Computed values

crystal; symmetry; case; functional; nearest-neighbour distance of V in the bulk, charge state -1 [Å]; Löwdin partial charge of V in the bulk for the -1 charge state [e]; Hirshfeld magnetic moment of V in the bulk in charge state -1 [Bohr magnetons]
Si; Fd-3m; vanadium impurity on silicon site at an intrinsic (vacancy-type) Frank partial dislocation, Burgers vector 1/3⟨111⟩, line along ⟨110⟩, fault plane (111), core structure: 5/7 ring, with every atom fourfold, one defect per 15.4 Å of line; DFT (r2SCAN); 2.43; 0.72; 1.90